DFT results

Within HSE06-D3(BJ)//r2SCAN+rVV10 with a CCSD(T) cluster correction, the reaction AsH3(g) + Cl* → AsH2* + HCl(g) (exchange with a surface group; the two bonds swap partners) at a surface Si atom on Si(001)-(2×1):Cl (computational cell spanning 2.36 nm^2) (remark: not checked against measurements) is found to have an activation barrier (from the adsorbed state) of 1.30 eV, a transition-state energy (relative to the separated reactants) of 1.13 eV and a reverse barrier (from the adsorbed products) of 0.70 eV.

Within HSE06-D3(BJ)//r2SCAN+rVV10, the etch step (*O)3Si(OH) + HF(g) + HF(g) → (*O)2SiF(OH) + *OH + HF(g) (HF breaking the Si-O back bond, with a second HF as the proton's relay) on SiO2 (amorphous, free surface OH: 1.4 nm⁻²) (surface Si with pre-reaction bonds to O of 1.62, 1.63, 1.65 and 1.66 Å, of which the 1.66 Å one breaks, lateral cell area 1.45 nm²) (remark: r2SCAN+rVV10 missed its lab check on barriers; a higher saddle may lie on the way; a lower adsorbed state, with the proton already passed, may exist; one patch of a glass that a learned potential made; one site of one small amorphous model; the surface is metastable, as it has a lower form) is found to have an activation barrier (from the adsorbed state) of 0.95 eV.